Simulation summary

## (10-10) C14 HfAl2 surface, d_slab = 4.5 Å
MACE-MPA-0 (machine-learned potential) results
surface formation energy: 1.57 J m-2

## Pt3S2Se4 (space group P3m1, No. 156), Cl on the S site (site 1 of 2), 1/8 substitution
r2SCAN results
remark: doubtful: it includes the strain energy of another functional's geometry
substitution energy E_sub: 0.39 eV

## (010) WMoSi4 surface (space group Pmmn, No. 59), d_slab = 15.7 Å
PBE results
mean density of states in a window of roughly ±0.2 eV centred on EF: 0.315 states/eV per atom

## (11-20) RbO3Br surface (space group R3m, No. 160), d_slab = 9.2 Å
PBE0@PBE results
E_vac − E_CBM: 1.54 eV

## WCo2Ni2Si7 (space group R3m, No. 160)
PBE results
mean density of states in a window of roughly ±0.4 eV centred on EF: 0.328 states/eV per atom

## NbW2MoS8 (space group P-6m2, No. 187), Sb on the S site (site 4 of 4), 12.5% Sb substitution
r²SCAN+D3(BJ) results
remark: doubtful
mean density of states in a window of roughly ±0.4 eV centred on EF: 0.110 states/eV per atom

## cassiterite (SnO2), (001) surface, d_slab = 4.8 Å
PBE0@PBE results
computed direct gap Eg,dir: 3.048 eV
experimental value: SnO2 (P42/mnm): band gap 3.7 eV (n-type)

## (010) In2Ga2PAs3 surface (space group Cm, No. 8), d_slab = 10.3 Å
PBEsol results
computed direct gap Eg,dir: 0.922 eV

## TiSi (space group P63/mmc), (10-10) surface, 11.8 Å film
r2SCAN results
electron work function: 4.33 eV

## Sn4TeSe3 (space group Pm-3m, No. 221)
PBE results
calculated density: 5.991 g/cc
mean nearest-neighbour distance: 3.075 Å
length of lattice vector a: 6.150 Å
average bond length from Te to its 6 closest atoms: 3.075 Å
average bond length from Se to its 6 closest atoms: 3.075 Å

## (11-20) SiGe surface (space group P3m1, No. 156), 8.0 Å layer with hydrogen surface passivation
LDA results
surface energy γ relative to the bulk crystal and gas-phase H2: 0.179 J m-2

## Pt, (111) surface slab, thickness of about 14 Å, with substitution of the outermost Pt by Ru
PBEsol results
electron work function: 5.38 eV

## CuSe2 (space group Pa-3), (001) surface, 12.1 Å film
r2SCAN results
electron work function: 5.12 eV

## CsCl-type RuSi (space group Pm-3m)
PET-OMat-S (machine-learned potential) results
average volume per atom: 12.7 Å3/atom

## Na4SeSO8 (space group F222, No. 22)
r²SCAN+D3(BJ)-ATM results
remark: doubtful: it includes the strain energy of another functional's geometry
formation energy referenced to the Fddd phases of Na2SeO4 and Na2SO4: 3.278 meV per atom

## P-Cu2WS4, freestanding sheet, 1 ML
PET-OMAD-S+D3(BJ) (machine-learned potential) results
formation energy per atom: -0.31 eV/atom